First-principles data

Calculations on 2H-CuAlO2 (P63/mmc) with r2SCAN, quasi-harmonic to first order yield a r2SCAN-calculated average linear thermal expansivity at T = 300 K of 6.3 ppm/K, a mean linear CTE (300–1000 K, r2SCAN) of 8.2 ppm/K, a Grüneisen γ (300 K, r²SCAN) of 1.14, a thermal pressure coefficient αK_T at 300 K calculated with r²SCAN of 3.34 MPa/K, a coefficient of thermal expansion αa in the a direction at 300 K calculated with r2SCAN of 8.5 ppm/K and a r2SCAN lattice thermal expansion coefficient (1/b)(db/dT) at 300 K of 8.5 ppm/K. When CuAlO2 (delafossite, R-3m) is measured, the linear thermal expansion coefficient is 4.1 10⁻⁶/K (along c, 298 to 1273 K) and the linear thermal expansion coefficient is 11 10⁻⁶/K (along a).
With r2SCAN, quasi-harmonic to first order, we obtain for CuNb₃O₈ (copper niobium oxide) (P2₁/c, No. 14) a r2SCAN-calculated average linear thermal expansivity at T = 300 K of 9.5 ppm/K, a mean linear CTE (300–1000 K, r2SCAN) of 10.5 ppm/K, a Grüneisen γ (300 K, r²SCAN) of 1.39 and a thermal pressure coefficient αK_T at 300 K calculated with r²SCAN of 3.81 MPa/K.
Calculations on Be₂O₄Si (Pc, No. 7) with r2SCAN, quasi-harmonic to first order yield a r2SCAN-calculated average linear thermal expansivity at T = 300 K of 3.9 ppm/K, a mean linear CTE (300–1000 K, r2SCAN) of 6.5 ppm/K, a Grüneisen γ (300 K, r²SCAN) of 0.64 and a thermal pressure coefficient αK_T at 300 K calculated with r²SCAN of 1.65 MPa/K. When Be2O4Si (phenacite, R-3) is measured, the linear thermal expansion coefficient is 6.4 10⁻⁶/K and the Grüneisen parameter is 1.02 (high-temperature limit, thermal expansion).
Calculations on ZnBe₂Te₃ (zinc beryllium telluride) (Cmc2₁, No. 36) with r2SCAN, quasi-harmonic to first order yield a r2SCAN-calculated average linear thermal expansivity at T = 300 K of 9.0 ppm/K, a mean linear CTE (300–1000 K, r2SCAN) of 10.2 ppm/K, a Grüneisen γ (300 K, r²SCAN) of 0.99 and a thermal pressure coefficient αK_T at 300 K calculated with r²SCAN of 1.46 MPa/K.
With r2SCAN, quasi-harmonic to first order, we obtain for full-Heusler Mn₂SiTi a r2SCAN-calculated average linear thermal expansivity at T = 300 K of 10.7 ppm/K, a mean linear CTE (300–1000 K, r2SCAN) of 11.8 ppm/K, a Grüneisen γ (300 K, r²SCAN) of 2.17 and a thermal pressure coefficient αK_T at 300 K calculated with r²SCAN of 6.75 MPa/K.
Calculations on D019 Ir₃W with r2SCAN, quasi-harmonic to first order yield a r2SCAN-calculated average linear thermal expansivity at T = 300 K of 5.7 ppm/K, a mean linear CTE (300–1000 K, r2SCAN) of 6.0 ppm/K, a Grüneisen γ (300 K, r²SCAN) of 2.32 and a thermal pressure coefficient αK_T at 300 K calculated with r²SCAN of 6.43 MPa/K.
Calculations on PtHfO₄ (platinum hafnium oxide) (Imma, No. 74) with r2SCAN, quasi-harmonic to first order yield a r2SCAN-calculated average linear thermal expansivity at T = 300 K of 2.6 ppm/K, a mean linear CTE (300–1000 K, r2SCAN) of 4.0 ppm/K, a Grüneisen γ (300 K, r²SCAN) of 0.51 and a thermal pressure coefficient αK_T at 300 K calculated with r²SCAN of 1.34 MPa/K.
With r2SCAN+rVV10, quasi-harmonic to first order, we obtain for NaC₄ (sodium carbide) (Immm, No. 71) a r2SCAN-calculated average linear thermal expansivity at T = 300 K of 31.9 ppm/K, a Grüneisen γ (300 K, r²SCAN) of 1.10 and a thermal pressure coefficient αK_T at 300 K calculated with r²SCAN of 1.43 MPa/K.
Calculations on Cu3As (I-43d) with r2SCAN, quasi-harmonic to first order yield a r2SCAN-calculated average linear thermal expansivity at T = 300 K of 18.1 ppm/K, a Grüneisen γ (300 K, r²SCAN) of 2.08 and a thermal pressure coefficient αK_T at 300 K calculated with r²SCAN of 6.01 MPa/K.